DFT results

[PBEsol on r²SCAN+rVV10 geometries] freestanding ZrO2 membrane with (112) faces and 12 cation layers, derived from the tetragonal P42/nmc polymorph, indexed with a = 3.6 Å, b = 3.6 Å, c = 5.2 Å, no adsorbates (remark: not checked against measurements; it may have no barrier to the lower form; only metastable): surface energy σ (mean of both faces) = 1.56 J m-2, ΔE vs. bulk monoclinic (P21/c) = 379.3 meV per cation, absolute difference in E_vac between the top and bottom surfaces = 0.00 eV
[LDA on r²SCAN+rVV10 geometries] β-Ga2O3 film (C2/m phase, (100) orientation, free-standing, 6 cation layers), Miller indices referred to a 12.2 × 3.0 × 5.8 Å cell, 2×1 surface cell, 5 H2O adsorbed per 35 Å² cell on each surface (remark: the same calculation in r2SCAN+rVV10 missed its lab check): surface energy σ (mean of both faces, relative to the crystal and free H2O at 0 K) = -1.68 J m-2, E_ads per H2O on the clean slab (negative if exothermic) = -1.081 eV
[LDA on r²SCAN+rVV10 geometries] a free-standing (112) film of 8 cation layers cut from tetragonal (P42/nmc) HfO2, indexed on a 3.6 × 3.6 × 5.2 Å cell, at +3% biaxial strain, bare (remark: not checked against measurements; it may have no barrier to the lower form; only metastable): surface energy σ (mean of both faces, relative to the equally strained crystal) = 1.77 J m-2
[PBEsol on r²SCAN+rVV10 geometries] vacuum-separated Hf0.5Zr0.5O2 (100) slab containing 4 cation planes and constructed from the non-centrosymmetric orthorhombic structure (space group Pca2_1), 2 H2O adsorbed for every 26 Å² of each face, alternately stacked Hf and Zr planes, polar direction parallel to c (remark: the same calculation in r2SCAN+rVV10 missed its lab check): surface energy σ (mean of both faces, relative to the crystal and free H2O at 0 K) = -0.18 J m-2
[r²SCAN+rVV10] free-standing (100)-cut slab of CaF₂-type CeO2 (Fm-3m) containing 6 cation planes, under +2% biaxial strain, clean surfaces (remark: not checked against measurements): surface energy σ (mean of both faces, relative to the equally strained crystal) = 1.88 J m-2, energy relative to the bulk cubic (fluorite, Fm-3m) phase without strain = 640.1 meV per cation, energy of the equally strained crystal that it was cut from relative to the bulk cubic (fluorite, Fm-3m) phase without strain = 39.7 meV per cation, absolute difference in E_vac between the top and bottom surfaces = 0.00 eV
[one-shot HSE06 on r²SCAN+rVV10 orbitals and geometries] free-standing 8-cation-layer (11-20) slab of hexagonal P-3m1 La2O3, Miller indices referred to a 3.9 × 3.9 × 6.1 Å cell, 2 H2O adsorbed per 41 Å² surface cell on each side (remark: the same calculation in r2SCAN+rVV10 missed its lab check): surface energy σ (mean of both faces, relative to the crystal and free H2O at 0 K) = -0.09 J m-2, E_ads per H2O on the clean slab (negative if exothermic) = -1.458 eV
[LDA on r²SCAN+rVV10 geometries] substrate-free film of 10 cation layers cut parallel to (0001) from a wurtzite-type GaN crystal (P63mc), 2×2 cell of 35 Å², 1 N³⁻ adsorbed on the positive-polarization face and 1 N³⁻ vacancies on the negative-polarization face (remark: not checked against measurements; unsure, as the film's gap is nearly or fully closed in r2SCAN+rVV10): surface energy σ (mean of both faces) = 2.84 J m-2, ΔE vs. bulk WZ (P63mc) = 311.5 meV per cation, reaction energy per pair of charges placed on the surfaces, relative to the clean slab (negative if favourable) = -1.919 eV, vacuum level difference between the polar faces (positive minus negative) = -1.20 eV
[one-shot HSE06 on r²SCAN+rVV10 orbitals and geometries] isolated slab of 4 cation layers cleaved from bulk rutile SnO2 (P42/mnm) along the (110) plane, 2×1 supercell of 43 Å², on each face 1 O sites each replaced by 2 Cl (remark: not checked against measurements): surface energy σ (mean of both faces, relative to the crystal and free HCl and H2O at 0 K) = 0.44 J m-2, energy referenced to the bulk rutile-type (P42/mnm) phase and free HCl and H2O molecules at 0 K = 149.0 meV per cation, E_sub per substitution of 2 Cl for one O on the pristine slab, using HCl and producing H2O (negative when energetically favoured) = -2.068 eV, Δ(E_vac − E_VBM) relative to the bare film (bulk VBM, mean of the two faces) = 0.34 eV